Calculated properties

| compound | case | functional | remark | ETS − E(gas-phase reactant) [eV] | ΔEa,app (covered − clean), with gas-phase reference states [eV] |
|---|---|---|---|---|---|
| Mo(CO)6(ads) → Mo(CO)5(ads) + CO(ads) on O-covered Mo(110), initial O coverage 11.4 atoms nm⁻² | 1.75 nm² surface supercell | r2SCAN+rVV10//rev-vdW-DF2 | the same calculation in rev-vdW-DF2 missed its lab check on clean surfaces' barriers; the layer has a lower arrangement that the search missed; the layer rearranges into a higher form than its reference, and a lower one may exist | -1.16 | 3.99 |